Simulation summary

HSE gives Hf2N (P-3m1) (remark: doubtful: it includes the strain energy of another functional's geometry) a heat of formation of -1.29 eV/atom. WC gives Na2MgC2O6 (R-3m) (remark: doubtful: it includes the strain energy of another functional's geometry) a heat of formation of -1.92 eV/atom. r²SCAN predicts that InAl2N3 (Imm2) (biaxial ε∥ = +2.4%, (001) plane) has a V/N of 12.1 Å3/atom. GGA-PBEsol predicts that Hg2Zn4S5Se (R3m) (+2% (0001) biaxial strain, out-of-plane dimension fixed) (remark: without LO-TO splitting) has an ω_max(Γ) of 317 cm⁻¹. rVV10 gives Cd3InAlS6 (R3m) a B0 of 53 GPa. GGA-PBEsol predicts that PbCdSe2 (Pmc2_1) has a calculated band-gap energy of 1.05 eV. MN12-L predicts that ordered LaAs0.75Sb0.25 (Cmmm) has an electronic density of states near the Fermi level (within about 0.2 eV) of 0.076 states/eV per atom. r2SCAN+D3(BJ)-ATM gives LaHfNbO6 (P-31c) (biaxial ε∥ = -1%, (0001) plane) a V/N of 14.1 Å3/atom.